Simulation summary

Co6Nb5Ta2 (R-3m, no. 166), isolated Zr impurity by r²SCAN => E_sol(Zr) -0.02 eV, dissolution energy of zirconium at saturation 0.38 eV, change in crystal volume on incorporating a single zirconium impurity 3.0 Å3
Ti4GeSi3 (P21/m), dilute Zr solute by r²SCAN => E_sol(Zr) -1.46 eV, dissolution energy of zirconium at saturation 0.56 eV, change in crystal volume on incorporating a single zirconium impurity 6.4 Å3
PdCo3 (P63/mmc, no. 194), isolated Zr impurity by r²SCAN => E_sol(Zr) -0.31 eV, dissolution energy of zirconium at saturation 3.35 eV, change in crystal volume on incorporating a single zirconium impurity 10.9 Å3
AlTa3C2 (P63/mmc, no. 194), isolated Zr impurity by r²SCAN => E_sol(Zr) -1.48 eV, dissolution energy of zirconium at saturation 0.11 eV, change in crystal volume on incorporating a single zirconium impurity 3.2 Å3
niobium gallium carbide MAX phase, isolated Zr impurity by r²SCAN => E_sol(Zr) -1.27 eV, dissolution energy of zirconium at saturation 0.18 eV, change in crystal volume on incorporating a single zirconium impurity 5.6 Å3
epsilon-Hf3N2, isolated Zr impurity by r²SCAN => E_sol(Zr) -0.40 eV, dissolution energy of zirconium at saturation -0.01 eV, change in crystal volume on incorporating a single zirconium impurity 0.9 Å3
Ir3Fe2 (R-3m, no. 166), isolated Zr impurity by r²SCAN => E_sol(Zr) -1.35 eV, dissolution energy of zirconium at saturation 1.77 eV, change in crystal volume on incorporating a single zirconium impurity 7.1 Å3
CoFe3 (P4/mmm, no. 123), isolated Zr impurity by r²SCAN => E_sol(Zr) 0.88 eV, dissolution energy of zirconium at saturation 1.45 eV, change in crystal volume on incorporating a single zirconium impurity 9.6 Å3